Calculated properties

[DFT-HSE06] MgZn₅S₆ (No. 8): calculated widest gap near the Fermi level = 3.494 eV, calculated gap between filled and empty levels = 3.494 eV
[DFT-PBE] rock-salt caesium iodide, (1 1 0) surface plane, slab thickness = 16.7 Å: ionization potential = 5.1 eV [measured: CsI (Pm-3m): ionisation energy 6.45 eV (photoelectric threshold)]